{"compound": "Rb2Cu2HfS4", "space_group": "C222", "method": "LDA+U", "V/N [Å3/atom]": 22.4}
{"compound": "Y3PdAg2", "space_group": "P-3m1", "system": "lattice parameters set to Y3PdZn2 values", "method": "hybrid DFT (HSE06)", "lowest q = 0 optical phonon frequency ν_opt (minus sign if imaginary) [cm-1]": 44.51}